We ran rev-vdW-DF2 on the direct conversion of solid W4Cl16S4 into W4Cl16S4 vapor (molecular solid, P21/c, 2 f.u. per primitive cell) (remark: this method missed its lab check on differences between like compounds; probably too high, as the crystal has no thermal expansion or disorder) and found that its sublimation entropy ΔS_sub at 298 K and 1 bar is 333 J/(mol K). We ran rev-vdW-DF2 on solid Rh(C5Me5)(cod) (molecular crystal, space group P21/c, 4 formula units per primitive cell, hypothetical packing copied from the Co analogue) (remark: this method missed its lab check on differences between like compounds; probably too high, as the crystal has no thermal expansion or disorder; a very soft mode may overstate the entropy and pressure) and found that its sublimation entropy ΔS_sub at 298 K and 1 bar is 219 J/(mol K). We ran rev-vdW-DF2 on solid Al(C17H32N3)(Me)2 (C17H32N3 has SMILES CCN(CC)C(=NC1CCCCC1)[N-]C1CCCCC1) (molecular solid, C2/c, 2 f.u. per primitive cell) (remark: this method missed its lab check on differences between like compounds; probably too high, as the crystal has no thermal expansion or disorder) and found that its sublimation entropy ΔS_sub at 298 K and 1 bar is 244 J/(mol K). We ran rev-vdW-DF2 on solid Al(C7H13N2)(Me)2 (C7H13N2 has SMILES CN=C(C)C=C(C)[N-]C) (molecular crystal, space group Pmmn, 2 formula units per primitive cell) (remark: this method missed its lab check on differences between like compounds; probably too high, as the crystal has no thermal expansion or disorder) and found that its sublimation entropy ΔS_sub at 298 K and 1 bar is 213 J/(mol K). When solid Hf(C9H27Si4)(NMe2)3 (C9H27Si4 has SMILES C[Si](C)(C)[Si-]([Si](C)(C)C)[Si](C)(C)C) (molecular crystal, space group R3c, 2 formula units per primitive cell) is calculated with rev-vdW-DF2 (remark: this method missed its lab check on differences between like compounds; probably too high, as the crystal has no thermal expansion or disorder), the sublimation entropy ΔS_sub at 298 K and 1 bar is 244 J/(mol K). We ran rev-vdW-DF2 on solid Ru(C6H5O)(C5H5) (C6H5O has SMILES [O-]C=C1C=CC=C1) (molecular crystal, space group P212121, 4 formula units per primitive cell, hypothetical packing copied from the Fe analogue) (remark: this method missed its lab check on differences between like compounds; probably too high, as the crystal has no thermal expansion or disorder) and found that its sublimation entropy ΔS_sub at 298 K and 1 bar is 210 J/(mol K). We ran rev-vdW-DF2 on solid CH3BCl5NSi (SMILES CN(B(Cl)Cl)[Si](Cl)(Cl)Cl) (molecular solid, P21/m, 2 f.u. per primitive cell) (remark: this method missed its lab check on differences between like compounds; probably too high, as the crystal has no thermal expansion or disorder) and found that its sublimation entropy ΔS_sub at 298 K and 1 bar is 196 J/(mol K). When crystalline Sc(C5H5)3 (molecular crystal, space group P212121, 4 formula units per primitive cell, hypothetical packing copied from the Yb analogue) is calculated with rev-vdW-DF2 (remark: this method missed its lab check on differences between like compounds; probably too high, as the crystal has no thermal expansion or disorder), the sublimation entropy ΔS_sub at 298 K and 1 bar is 201 J/(mol K). We ran rev-vdW-DF2 on solid V(C5H5)2 (molecular crystal, space group P21/c, 2 formula units per primitive cell) (remark: this method missed its lab check on differences between like compounds; probably too high, as the crystal has no thermal expansion or disorder; a very soft mode may overstate the entropy and pressure) and found that its sublimation entropy ΔS_sub at 298 K and 1 bar is 179 J/(mol K). We ran rev-vdW-DF2 on the direct conversion of solid Co2(CO)8 into Co2(CO)8 vapor (molecular solid, P21/m, 4 f.u. per primitive cell) (remark: this method missed its lab check on differences between like compounds; probably too high, as the crystal has no thermal expansion or disorder) and found that its sublimation entropy ΔS_sub at 298 K and 1 bar is 236 J/(mol K). We ran rev-vdW-DF2 on solid SiH3I (molecular crystal, space group P21/c, 4 formula units per primitive cell) (remark: this method missed its lab check on differences between like compounds; probably too high, as the crystal has no thermal expansion or disorder) and found that its sublimation entropy ΔS_sub at 298 K and 1 bar is 149 J/(mol K). When solid Mo(C6H6)(CO)3 (molecular crystal, space group P21/m, 2 formula units per primitive cell) is calculated with rev-vdW-DF2 (remark: this method missed its lab check on differences between like compounds; probably too high, as the crystal has no thermal expansion or disorder; a very soft mode may overstate the entropy and pressure), the sublimation entropy ΔS_sub at 298 K and 1 bar is 199 J/(mol K). We ran rev-vdW-DF2 on the sublimation Li8(OtBu)8(s) → Li8(OtBu)8(g) (molecular solid, space group: I-4, formula units per primitive cell: 1) (remark: this method missed its lab check on differences between like compounds; probably too high, as the crystal has no thermal expansion or disorder; the crystal's structure is less sure, from a coarse mesh) and found that its sublimation entropy ΔS_sub at 298 K and 1 bar is 280 J/(mol K). When the process 2 HfCl4(cr) → Hf2Cl8(g) (structural motif: chains, space group: P2/c, formula units per primitive cell: 2) is calculated with rev-vdW-DF2 (remark: this method missed its lab check on differences between like compounds; probably too high, as the crystal has no thermal expansion or disorder), the sublimation entropy ΔS_sub at 298 K and 1 bar is 259 J/(mol K). When solid C2H4Cl6Si2 (SMILES Cl[Si](Cl)(Cl)CC[Si](Cl)(Cl)Cl) (molecular solid, P21/c, 2 f.u. per primitive cell) is calculated with rev-vdW-DF2 (remark: this method missed its lab check on differences between like compounds; probably too high, as the crystal has no thermal expansion or disorder), the sublimation entropy ΔS_sub at 298 K and 1 bar is 205 J/(mol K). We ran rev-vdW-DF2 on solid Ru(C9H12)(C10H8) (C9H12 has SMILES C1=CC2CC=CC(C1)C2, C10H8 has SMILES c1ccc2ccccc2c1) (molecular solid, P-1, 2 f.u. per primitive cell) (remark: this method missed its lab check on differences between like compounds; probably too high, as the crystal has no thermal expansion or disorder) and found that its sublimation entropy ΔS_sub at 298 K and 1 bar is 216 J/(mol K).